Relaxed structures from a DFT study of the etch step (*Ge)2GeF2 + Cl(g) → (*Ge)GeClF2 + *Ge• (Cl• breaking the Ge-Ge back bond; once the site has reacted with 1 F2) on Ge(111), with one F on each top Ge atom

They can include metastable forms and reference structures, such as a clean host or a free molecule. Learned potentials proposed many of the starting structures, and made any amorphous part.

A slab (ClF11Ge54H9), relaxed in r2SCAN+rVV10 with the first 27 atoms held:
75
Lattice="11.9997 0 0 -5.9999 10.3921 0 0 0 25" pbc="T T F"
H 0 0 6
H 4 0 6
H 8 0 6
H -2 3.464 6
H 2 3.464 6
H 6 3.464 6
H -4 6.928 6
H 0 6.928 6
H 4 6.928 6
Ge 0 0 7.541
Ge 4 0 7.541
Ge 8 0 7.541
Ge -2 3.464 7.541
Ge 2 3.464 7.541
Ge 6 3.464 7.541
Ge -4 6.928 7.541
Ge 0 6.928 7.541
Ge 4 6.928 7.541
Ge 0 2.309 8.358
Ge 4 2.309 8.358
Ge 8 2.309 8.358
Ge -2 5.773 8.358
Ge 2 5.773 8.358
Ge 6 5.773 8.358
Ge -4 9.237 8.358
Ge 0 9.237 8.358
Ge 4 9.237 8.358
Ge 4.008 2.189 10.723
Ge 0 2.331 10.793
Ge 8.01 2.339 10.791
Ge -1.989 5.788 10.8
Ge 2.033 5.777 10.81
Ge 5.986 5.787 10.808
Ge -4.03 9.202 10.805
Ge 0.056 9.206 10.809
Ge 4.009 9.253 10.809
Ge 4.008 4.467 11.452
Ge 1.977 1.132 11.588
Ge 6.024 1.14 11.59
Ge 9.996 1.186 11.636
Ge 0.016 4.645 11.641
Ge 7.992 4.655 11.637
Ge -1.994 8.108 11.623
Ge 2.053 8.085 11.737
Ge 5.954 8.093 11.747
F 3.892 6.154 13.689
Ge 4.001 4.344 13.855
Ge 2.009 1.226 14.01
Ge 5.984 1.287 14.011
Ge 9.995 1.303 14.082
Ge 0.032 4.747 14.094
Ge 8.013 4.789 14.087
Ge -1.978 8.145 14.057
Ge 2.094 8.242 14.221
Ge 5.87 8.214 14.226
Ge 4.004 0.08 14.772
Ge 0 0.162 14.824
Ge 7.957 0.181 14.818
Ge 1.966 3.506 14.849
Ge -1.996 3.622 14.828
Ge 6.052 3.572 14.841
Ge -4.058 7.112 14.852
Ge 0.049 7.062 14.867
Ge 3.908 7.245 15.704
F 2.692 5.979 16.044
F 5.196 6.039 15.996
F 4.013 0.081 16.505
F 0.121 0.336 16.545
F 7.856 0.354 16.542
F 2.026 3.301 16.559
F 6.009 3.393 16.555
F -1.995 3.572 16.559
F -3.886 7.042 16.574
F -0.107 7.022 16.589
Cl 3.954 8.456 17.458

A slab (ClF11Ge54H9), relaxed in r2SCAN+rVV10 with the first 27 atoms held:
75
Lattice="11.9997 0 0 -5.9999 10.3921 0 0 0 25" pbc="T T F"
H 0 0 6
H 4 0 6
H 8 0 6
H -2 3.464 6
H 2 3.464 6
H 6 3.464 6
H -4 6.928 6
H 0 6.928 6
H 4 6.928 6
Ge 0 0 7.541
Ge 4 0 7.541
Ge 8 0 7.541
Ge -2 3.464 7.541
Ge 2 3.464 7.541
Ge 6 3.464 7.541
Ge -4 6.928 7.541
Ge 0 6.928 7.541
Ge 4 6.928 7.541
Ge 0 2.309 8.358
Ge 4 2.309 8.358
Ge 8 2.309 8.358
Ge -2 5.773 8.358
Ge 2 5.773 8.358
Ge 6 5.773 8.358
Ge -4 9.237 8.358
Ge 0 9.237 8.358
Ge 4 9.237 8.358
Ge 4.013 2.234 10.745
Ge -0.01 2.315 10.788
Ge 8.01 2.332 10.794
Ge -1.993 5.785 10.789
Ge 2.031 5.776 10.808
Ge 6 5.804 10.792
Ge -4.014 9.229 10.778
Ge 0.078 9.216 10.831
Ge 4.025 9.23 10.82
Ge 4.022 4.52 11.493
Ge 1.983 1.145 11.587
Ge 6.018 1.155 11.614
Ge 9.99 1.16 11.632
Ge 0.011 4.63 11.599
Ge 7.993 4.648 11.62
Ge -1.996 8.116 11.57
Ge 6.002 8.095 11.723
Ge 2.068 8.056 11.784
F 3.413 6.232 13.78
Ge 3.915 4.5 13.909
Ge 1.926 1.151 14.016
Ge -0.009 4.685 14.039
Ge -2.072 8.174 13.988
Ge 9.981 1.221 14.081
Ge 5.919 1.351 14.051
Ge 8.036 4.769 14.066
Ge 5.743 8.033 14.17
Ge 1.913 8.216 14.341
Ge 3.96 0.084 14.773
Ge 7.9 0.202 14.846
Ge 1.921 3.44 14.807
Ge -2.009 3.541 14.811
Ge 6.009 3.678 14.836
Ge -0.152 6.986 14.812
Ge 7.886 7.095 14.794
Ge 5.944 10.377 14.825
F 3.964 5.964 16.291
Ge 3.176 7.522 16.391
F 3.996 0.04 16.507
F 0.164 0.284 16.519
F -1.991 3.529 16.544
F 1.981 3.461 16.537
F -0.419 6.823 16.52
F -3.939 7.038 16.521
F 7.95 0.241 16.587
F 5.994 3.593 16.562
F 4.502 8.582 16.741
Cl 2.06 7.461 18.172

A slab (ClF11Ge54H9, net moment 1 μB), relaxed in r2SCAN+rVV10 with the first 27 atoms held:
75
Lattice="11.9997 0 0 -5.9999 10.3921 0 0 0 25" pbc="T T F"
H 0 0 6
H 4 0 6
H 8 0 6
H -2 3.464 6
H 2 3.464 6
H 6 3.464 6
H -4 6.928 6
H 0 6.928 6
H 4 6.928 6
Ge 0 0 7.541
Ge 4 0 7.541
Ge 8 0 7.541
Ge -2 3.464 7.541
Ge 2 3.464 7.541
Ge 6 3.464 7.541
Ge -4 6.928 7.541
Ge 0 6.928 7.541
Ge 4 6.928 7.541
Ge 0 2.309 8.358
Ge 4 2.309 8.358
Ge 8 2.309 8.358
Ge -2 5.773 8.358
Ge 2 5.773 8.358
Ge 6 5.773 8.358
Ge -4 9.237 8.358
Ge 0 9.237 8.358
Ge 4 9.237 8.358
Ge 3.985 2.238 10.753
Ge -0.007 2.324 10.789
Ge 7.995 2.325 10.79
Ge -2.001 5.78 10.797
Ge 2.016 5.773 10.819
Ge 5.986 5.77 10.793
Ge -4 9.221 10.776
Ge 0.062 9.204 10.835
Ge 4.016 9.241 10.806
Ge 4.002 4.524 11.527
Ge 1.972 1.129 11.59
Ge 6.002 1.147 11.585
Ge 9.995 1.17 11.601
Ge 0.004 4.631 11.625
Ge 7.992 4.633 11.618
Ge -1.991 8.096 11.602
Ge 6.006 8.08 11.621
Ge 2.083 8.061 11.766
Ge 3.942 4.46 13.949
Ge 1.925 1.186 14.025
Ge 9.963 1.247 14.039
Ge 5.899 1.283 14.015
F 3.874 6.261 14.022
Ge -2.088 8.152 14.038
Ge -0.022 4.716 14.077
Ge 7.993 4.71 14.07
Ge 5.892 8.123 14.053
Ge 1.936 8.253 14.302
Ge 11.921 0.031 14.795
Ge 3.938 0.069 14.783
Ge 7.904 0.228 14.814
Ge -2.014 3.547 14.814
Ge 1.91 3.469 14.841
Ge 6.001 3.569 14.833
Ge -0.101 7.028 14.831
Ge 7.902 7.019 14.813
Ge 3.119 7.375 16.3
F 2.734 5.678 16.373
F 4.858 7.309 16.375
F 11.925 0.048 16.53
F 3.988 0.051 16.517
F 7.925 0.436 16.54
F 1.897 3.188 16.547
F -2.005 3.504 16.547
F -3.996 6.995 16.544
F 5.975 3.509 16.563
F -0.145 6.948 16.57
Cl 2.546 8.195 18.148

A slab (ClF11Ge54H9, net moment 1 μB), relaxed in r2SCAN+rVV10 with the first 27 atoms held:
75
Lattice="11.9997 0 0 -5.9999 10.3921 0 0 0 25" pbc="T T F"
H 0 0 6
H 4 0 6
H 8 0 6
H -2 3.464 6
H 2 3.464 6
H 6 3.464 6
H -4 6.928 6
H 0 6.928 6
H 4 6.928 6
Ge 0 0 7.541
Ge 4 0 7.541
Ge 8 0 7.541
Ge -2 3.464 7.541
Ge 2 3.464 7.541
Ge 6 3.464 7.541
Ge -4 6.928 7.541
Ge 0 6.928 7.541
Ge 4 6.928 7.541
Ge 0 2.309 8.358
Ge 4 2.309 8.358
Ge 8 2.309 8.358
Ge -2 5.773 8.358
Ge 2 5.773 8.358
Ge 6 5.773 8.358
Ge -4 9.237 8.358
Ge 0 9.237 8.358
Ge 4 9.237 8.358
Ge 4.018 2.236 10.753
Ge 0.009 2.322 10.79
Ge 8.011 2.321 10.79
Ge -1.995 5.778 10.797
Ge 2.019 5.771 10.794
Ge 5.987 5.769 10.818
Ge -4.057 9.2 10.835
Ge 0.003 9.22 10.776
Ge 3.987 9.239 10.806
Ge 4.005 4.522 11.528
Ge 2.005 1.143 11.585
Ge 6.034 1.128 11.591
Ge 10.013 1.168 11.603
Ge 0.017 4.631 11.615
Ge 8.003 4.629 11.626
Ge -2.002 8.093 11.604
Ge 1.998 8.081 11.622
Ge 5.923 8.058 11.764
Ge 4.072 4.461 13.949
Ge 6.084 1.192 14.025
Ge 10.047 1.245 14.043
Ge 2.112 1.278 14.014
F 4.121 6.263 14.02
Ge -1.897 8.148 14.041
Ge 0.023 4.711 14.066
Ge 8.039 4.715 14.078
Ge 2.121 8.129 14.053
Ge 6.076 8.25 14.297
Ge 8.085 0.035 14.793
Ge 4.078 0.067 14.781
Ge 0.107 0.223 14.814
Ge -1.966 3.546 14.812
Ge 6.104 3.475 14.839
Ge 2.013 3.566 14.832
Ge -3.886 7.027 14.829
Ge 0.116 7.019 14.812
Ge 4.886 7.376 16.296
F 5.26 5.677 16.373
F 3.146 7.323 16.372
F 4.03 0.048 16.515
F 8.085 0.051 16.528
F 0.098 0.426 16.54
F 6.122 3.192 16.545
F -1.969 3.505 16.545
F 0.015 6.983 16.542
F 2.042 3.51 16.562
F -3.848 6.948 16.568
Cl 5.464 8.193 18.144

A slab (ClF11Ge54H9), relaxed in r2SCAN+rVV10 with the first 27 atoms held:
75
Lattice="11.9997 0 0 -5.9999 10.3921 0 0 0 27.5" pbc="T T F"
H 0 0 6
H 4 0 6
H 8 0 6
H -2 3.464 6
H 2 3.464 6
H 6 3.464 6
H -4 6.928 6
H 0 6.928 6
H 4 6.928 6
Ge 0 0 7.541
Ge 4 0 7.541
Ge 8 0 7.541
Ge -2 3.464 7.541
Ge 2 3.464 7.541
Ge 6 3.464 7.541
Ge -4 6.928 7.541
Ge 0 6.928 7.541
Ge 4 6.928 7.541
Ge 0 2.309 8.358
Ge 4 2.309 8.358
Ge 8 2.309 8.358
Ge -2 5.773 8.358
Ge 2 5.773 8.358
Ge 6 5.773 8.358
Ge -4 9.237 8.358
Ge 0 9.237 8.358
Ge 4 9.237 8.358
Ge 4.013 2.235 10.745
Ge -0.01 2.315 10.789
Ge 8.011 2.332 10.794
Ge -1.993 5.785 10.79
Ge 2.031 5.776 10.808
Ge 6 5.804 10.792
Ge -4.013 9.229 10.778
Ge 0.078 9.217 10.83
Ge 4.025 9.23 10.819
Ge 4.022 4.521 11.494
Ge 1.983 1.146 11.586
Ge 6.018 1.156 11.613
Ge 9.99 1.16 11.632
Ge 0.012 4.63 11.6
Ge 7.993 4.648 11.62
Ge -1.996 8.116 11.57
Ge 6.002 8.095 11.722
Ge 2.069 8.057 11.784
F 3.389 6.222 13.788
Ge 3.911 4.496 13.91
Ge 1.924 1.144 14.014
Ge -0.009 4.683 14.041
Ge -2.072 8.173 13.987
Ge 9.981 1.221 14.081
Ge 5.918 1.352 14.05
Ge 8.035 4.769 14.066
Ge 5.737 8.026 14.17
Ge 1.912 8.217 14.341
Ge 3.96 0.083 14.772
Ge 7.899 0.204 14.845
Ge 1.919 3.432 14.806
Ge -2.01 3.541 14.811
Ge 6.007 3.68 14.836
Ge -0.152 6.985 14.813
Ge 7.884 7.096 14.794
Ge 5.942 10.371 14.823
F 3.975 5.971 16.292
Ge 3.178 7.524 16.39
F 3.997 0.04 16.505
F 0.166 0.282 16.516
F -1.993 3.528 16.544
F 1.981 3.456 16.536
F -0.421 6.825 16.521
F -3.939 7.039 16.52
F 7.948 0.242 16.587
F 5.994 3.593 16.563
F 4.498 8.592 16.741
Cl 2.061 7.457 18.17

A slab (ClF11Ge54H9, net moment 1 μB), relaxed in r2SCAN+rVV10 with the first 27 atoms held:
75
Lattice="11.9997 0 0 -5.9999 10.3921 0 0 0 27.5" pbc="T T F"
H 0 0 6
H 4 0 6
H 8 0 6
H -2 3.464 6
H 2 3.464 6
H 6 3.464 6
H -4 6.928 6
H 0 6.928 6
H 4 6.928 6
Ge 0 0 7.541
Ge 4 0 7.541
Ge 8 0 7.541
Ge -2 3.464 7.541
Ge 2 3.464 7.541
Ge 6 3.464 7.541
Ge -4 6.928 7.541
Ge 0 6.928 7.541
Ge 4 6.928 7.541
Ge 0 2.309 8.358
Ge 4 2.309 8.358
Ge 8 2.309 8.358
Ge -2 5.773 8.358
Ge 2 5.773 8.358
Ge 6 5.773 8.358
Ge -4 9.237 8.358
Ge 0 9.237 8.358
Ge 4 9.237 8.358
Ge 4.018 2.236 10.753
Ge 0.009 2.322 10.79
Ge 8.011 2.321 10.79
Ge -1.995 5.779 10.797
Ge 2.019 5.771 10.794
Ge 5.987 5.769 10.818
Ge -4.057 9.2 10.835
Ge 0.003 9.22 10.776
Ge 3.987 9.239 10.806
Ge 4.005 4.522 11.528
Ge 2.005 1.143 11.585
Ge 6.034 1.129 11.591
Ge 10.013 1.168 11.603
Ge 0.017 4.631 11.615
Ge 8.003 4.629 11.626
Ge -2.002 8.093 11.604
Ge 1.998 8.081 11.622
Ge 5.923 8.058 11.764
Ge 4.072 4.461 13.949
Ge 6.084 1.192 14.025
Ge 10.047 1.245 14.043
Ge 2.112 1.278 14.014
F 4.121 6.263 14.019
Ge -1.897 8.148 14.041
Ge 0.023 4.711 14.066
Ge 8.039 4.715 14.078
Ge 2.121 8.129 14.053
Ge 6.076 8.25 14.297
Ge 8.085 0.035 14.793
Ge 4.077 0.067 14.781
Ge 0.107 0.223 14.814
Ge -1.966 3.546 14.812
Ge 6.104 3.475 14.839
Ge 2.013 3.566 14.832
Ge -3.886 7.027 14.829
Ge 0.116 7.019 14.812
Ge 4.886 7.376 16.296
F 5.26 5.677 16.373
F 3.146 7.323 16.372
F 4.03 0.048 16.515
F 8.085 0.051 16.528
F 0.098 0.426 16.54
F 6.122 3.192 16.545
F -1.969 3.505 16.545
F 0.015 6.983 16.542
F 2.042 3.51 16.562
F -3.848 6.948 16.568
Cl 5.463 8.193 18.144

A slab (ClF11Ge54H9), relaxed in r2SCAN+rVV10 with the first 27 atoms held:
75
Lattice="11.9997 0 0 -5.9999 10.3921 0 0 0 27.5" pbc="T T F"
H 0 0 6
H 4 0 6
H 8 0 6
H -2 3.464 6
H 2 3.464 6
H 6 3.464 6
H -4 6.928 6
H 0 6.928 6
H 4 6.928 6
Ge 0 0 7.541
Ge 4 0 7.541
Ge 8 0 7.541
Ge -2 3.464 7.541
Ge 2 3.464 7.541
Ge 6 3.464 7.541
Ge -4 6.928 7.541
Ge 0 6.928 7.541
Ge 4 6.928 7.541
Ge 0 2.309 8.358
Ge 4 2.309 8.358
Ge 8 2.309 8.358
Ge -2 5.773 8.358
Ge 2 5.773 8.358
Ge 6 5.773 8.358
Ge -4 9.237 8.358
Ge 0 9.237 8.358
Ge 4 9.237 8.358
Ge 4.012 2.234 10.745
Ge -0.01 2.315 10.788
Ge 8.01 2.332 10.794
Ge -1.993 5.786 10.789
Ge 2.031 5.776 10.808
Ge 5.999 5.804 10.792
Ge -4.014 9.228 10.778
Ge 0.078 9.216 10.831
Ge 4.025 9.23 10.819
Ge 4.022 4.52 11.495
Ge 1.983 1.145 11.588
Ge 6.017 1.155 11.614
Ge 9.99 1.16 11.63
Ge 0.011 4.63 11.599
Ge 7.992 4.649 11.62
Ge -1.996 8.116 11.571
Ge 6.002 8.094 11.723
Ge 2.069 8.056 11.785
F 3.418 6.234 13.78
Ge 3.914 4.501 13.911
Ge 1.926 1.151 14.016
Ge -0.01 4.685 14.039
Ge -2.072 8.175 13.989
Ge 9.981 1.222 14.078
Ge 5.919 1.351 14.051
Ge 8.036 4.769 14.066
Ge 5.742 8.033 14.17
Ge 1.913 8.217 14.341
Ge 3.96 0.084 14.774
Ge 7.9 0.203 14.845
Ge 1.921 3.44 14.808
Ge -2.01 3.541 14.811
Ge 6.009 3.679 14.836
Ge -0.152 6.986 14.812
Ge 7.886 7.095 14.795
Ge 5.943 10.378 14.824
F 3.924 5.943 16.296
Ge 3.17 7.518 16.395
F 3.996 0.04 16.507
F 0.154 0.282 16.519
F -1.991 3.526 16.543
F 1.976 3.456 16.538
F -0.415 6.821 16.521
F -3.938 7.037 16.522
F 7.957 0.244 16.587
F 5.995 3.595 16.563
F 4.519 8.548 16.741
Cl 2.055 7.488 18.178

A slab (ClF11Ge54H9, net moment 1 μB), relaxed in r2SCAN+rVV10 with the first 27 atoms held:
75
Lattice="11.9997 0 0 -5.9999 10.3921 0 0 0 27.5" pbc="T T F"
H 0 0 6
H 4 0 6
H 8 0 6
H -2 3.464 6
H 2 3.464 6
H 6 3.464 6
H -4 6.928 6
H 0 6.928 6
H 4 6.928 6
Ge 0 0 7.541
Ge 4 0 7.541
Ge 8 0 7.541
Ge -2 3.464 7.541
Ge 2 3.464 7.541
Ge 6 3.464 7.541
Ge -4 6.928 7.541
Ge 0 6.928 7.541
Ge 4 6.928 7.541
Ge 0 2.309 8.358
Ge 4 2.309 8.358
Ge 8 2.309 8.358
Ge -2 5.773 8.358
Ge 2 5.773 8.358
Ge 6 5.773 8.358
Ge -4 9.237 8.358
Ge 0 9.237 8.358
Ge 4 9.237 8.358
Ge 3.985 2.239 10.753
Ge -0.008 2.323 10.789
Ge 7.995 2.325 10.79
Ge -2.001 5.78 10.797
Ge 2.016 5.772 10.818
Ge 5.986 5.77 10.793
Ge -3.999 9.221 10.777
Ge 0.062 9.203 10.835
Ge 4.016 9.241 10.806
Ge 4.001 4.524 11.529
Ge 1.972 1.13 11.59
Ge 6.001 1.146 11.585
Ge 9.994 1.17 11.6
Ge 0.004 4.631 11.624
Ge 7.991 4.633 11.618
Ge -1.99 8.096 11.602
Ge 6.007 8.081 11.621
Ge 2.083 8.06 11.767
Ge 1.925 1.187 14.024
Ge 9.962 1.247 14.039
Ge 5.899 1.28 14.014
Ge 3.942 4.459 13.952
F 3.879 6.26 14.027
Ge -2.091 8.151 14.039
Ge -0.024 4.716 14.075
Ge 7.992 4.709 14.07
Ge 5.89 8.124 14.053
Ge 1.935 8.251 14.304
Ge 11.922 0.033 14.795
Ge 3.937 0.068 14.783
Ge 7.905 0.226 14.813
Ge -2.015 3.546 14.813
Ge 1.908 3.47 14.841
Ge 6.001 3.565 14.833
Ge -0.103 7.027 14.83
Ge 7.899 7.018 14.814
Ge 3.116 7.376 16.305
F 2.749 5.676 16.381
F 4.856 7.329 16.379
F 3.988 0.051 16.517
F 11.926 0.052 16.529
F 7.925 0.434 16.539
F 1.89 3.191 16.547
F -2.006 3.505 16.547
F -3.999 6.993 16.544
F 5.976 3.504 16.563
F -0.143 6.943 16.569
Cl 2.53 8.191 18.151
